NpTe (Pm-3m) by PBEsol+D3(BJ) -> net magnetization 2.32 μB per atom
monoclinic Co1 Fe1 Ni10 Pd4 (C2/m) by GGA-PBEsol -> net magnetization 0.74 μB per atom